r2SCAN meta-GGA run on wurtzite AlN in P63mc, Zr on Al's site, charge +1 finished: average Bader charge of 3 N atoms 2.0 Å from the defect center = -2.18 e, Bader partial charge q on one nitrogen atom lying 2.1 Å from the defect center = -2.20 e, Bader partial charge q on one nitrogen atom lying 2.9 Å from the defect center = -2.39 e, average Bader charge of 3 Al atoms 3.1 Å from the defect center = 2.40 e, average Bader charge of 7 Al atoms 3.2 Å from the defect center = 2.40 e, Bader partial charge q on one aluminum atom lying 4.9 Å from the defect center = 2.40 e
RPBE + dilute-defect thermodynamics with r2SCAN vibrations run on AlZr in Cmcm, interstitial Zr (Zr_i), in an open site, not as a dumbbell, lowest such form found (remark: not checked against measurements) finished: log10 ceq (per lattice site) at 400 °C, stoichiometric composition = -25.9, log10 of the equilibrium defect concentration per lattice site at 400 °C with 0.2 at.% excess Al = -29.0, log10 of the equilibrium defect concentration per lattice site at 400 °C with 0.2 at.% excess Zr = -22.9
r2SCAN meta-GGA run on non-crystalline InGaZnO4 formed by cooling at 3 kelvin per picosecond, Zn atom (bonded to 4 O; to 5 O without the defect; 2.49 Å from the defect) at an O vacancy holding one H (charge -1; as H on metal; the missing O was bonded to 1 In, 1 Ga and 2 Zn; nearest metals Ga at 1.7 Å, Zn at 1.9 Å, In at 2.4 Å, Zn at 2.5 Å and Ga at 3.5 Å) (remark: such values missed their lab check; a learned potential made the glass; it may ionize in a larger cell; metals trap two of the electrons, and in HSE06 such forms are almost never as stable as charge +1) finished: ⁶⁷Zn C_Q = -36.3 MHz, quadrupole asymmetry parameter η = 0.59
GGA-PBEsol run on lutetium-doped wurtzite Al0.83Sc0.17N (16.7% of cation sites), stress-free, one quasi-random Al32Sc8Lu8N48 cell, single domain (remark: the same calculation in r2SCAN+rVV10 missed its lab check) finished: piezoelectric charge coefficient (d33) = 23.2 pm/V, piezoelectric charge coefficient (d31) = -8.8 pm/V, piezoelectric charge coefficient (d15) = -3.2 pm/V, effective piezoelectric coefficient d33,f of a clamped film along c = 11.94 pm/V
ωB97M-V//ωB97X-D3(BJ) run on gas-phase dissociation SiI(NMe2)3⁺ → Si(NMe2)3⁺ + I (remark: not checked against measurements) finished: reaction energy for dissociation at 0 K = 0.71 eV
harmonic transition-state theory on rev-vdW-DF2 run on surface reaction NH(ads) → H(ads) + N(ads) on Si-terminated C49-phase TiSi2(021) (a < c < b setting) (remark: this method missed its lab check on barriers) finished: log10 of the forward rate coefficient in s⁻¹ at 200 °C = 0.6, log10 of the forward rate coefficient in s⁻¹ at 300 °C = 2.8, log10 of the forward rate coefficient in s⁻¹ at 400 °C = 4.3, log10 of the site-normalized backward rate constant in s⁻¹ at unit coverages, 300 °C = 1.1
r2SCAN meta-GGA run on a-In–Ga–Zn–O with cation ratio In:Ga:Zn = 2:2:1, O atom (bonded to 3 Ga at 1.88 to 1.98 Å), defect-free, quenched sample 2 (remark: such values missed their lab check; a learned potential made the glass) finished: nuclear quadrupole coupling constant C_Q of ¹⁷O = 4.69 MHz, quadrupole asymmetry parameter η = 0.40
HSE06 hybrid DFT run on monoclinic HfO2 in P21/c, Cu on Hf's site, charge +1, spin 1, about C1 symmetry, nucleus: O with 3 Hf at 2.03 to 2.17 Å, 2.82 Å from the atom with the most spin (remark: a lower, rearranged state exists; the ground state is unsure) finished: ¹⁷O isotropic hyperfine coupling constant = -2.56 MHz, anisotropic ¹⁷O hyperfine coupling constant b (A∥ = a + 2b) = -2.50 MHz, CQ(¹⁷O) = 1.74 MHz, η = 0.68, Voronoi spin population of the atom = 0.026 electrons, l = 0 projected spin population in the atom's PAW sphere = 0.001 electrons
ωB97X-D3(BJ) run on gaseous GaMe2(GeH3), name: (germyl)dimethylgallium finished: zero-point vibrational energy (ZPVE) = 2.573 eV
rev-vdW-DF2 run on reaction Si2* → 2 Si* on Al-terminated θ-CuAl2(001) (remark: this method missed its lab check; an earlier saddle may be higher; no saddle was found on the path) finished: activation energy along the proposed path, from the adsorbed reactant = 0.18 eV
rev-vdW-DF2 run on the reaction CH2NH2* → CH2* + NH2* on Si-terminated MnP-type RhSi(011) (axes b < a < c) (remark: not checked against measurements) finished: ΔE of reaction with adsorbates at infinite separation = -0.40 eV
PBEsol + Boltzmann transport run on C/Ir(100) (fcc Ir) at 7.6 C atoms/nm² after random deposition and annealing, mean of 2 samples, 118 Å² surface cell (remark: the same calculation in r2SCAN missed its lab check) finished: non-specularity 1 − p of electron scattering (0 if specular) = 0.683, surface-scattering contribution to the resistivity–thickness product per surface, thick-film limit = 5.01 μΩ cm nm
HSE06 hybrid DFT run on diamond cubic Si in Fd-3m, Pt on Si's site finished: d_min(Pt–Si), q = +1 = 2.37 Å, magnitude of the Pt displacement from its lattice site for defect charge +1 = 0.07 Å, d_min(Pt–Si), q = 0 = 2.32 Å, magnitude of the Pt displacement from its lattice site for defect charge 0 = 0.22 Å, d_min(Pt–Si), q = -1 = 2.32 Å, magnitude of the Pt displacement from its lattice site for defect charge -1 = 0.20 Å
rev-vdW-DF2 run on the reaction N2H4* → 2 NH2* on Ru(0001) precovered with 1.3 (EtCp) per nm², 1.59 nm² cell (remark: not checked against measurements) finished: ΔE of reaction with adsorbates at infinite separation = -1.70 eV
LAK on r2SCAN geometries run on heavily doped InGaZnO4 (R3m) in which 1.4×10²¹ silicon atoms per cm³ replace 11.1% of the zinc atoms, crystal with Ga and Zn in separate layers, periodic array of neutral dopants, at the undoped r2SCAN lattice, no spin-orbit coupling (remark: the same calculation in HSE06 missed its lab check) finished: rigid-band blue shift of the absorption edge of the undoped host at the same electron density = 1.854 eV, Drude effective mass of the dopant-free host with as many conduction electrons, modelled with rigid bands = 0.627 m₀, unscreened plasma energy of the undoped host in the rigid-band approximation at the same electron concentration = 2.45 eV
GGA-PBEsol run on yttrium-doped wurtzite GaN (33.3% of cation sites), (0001) film at +2% biaxial strain, one quasi-random Ga32Y16N48 cell, uniform polarization reversal through the layered hexagonal structure (remark: not checked against measurements) finished: polarisation switching barrier = 231.7 meV per formula unit, end-point energy difference of the switching path (final minus initial) at fixed dopant arrangement = -0.2 meV per formula unit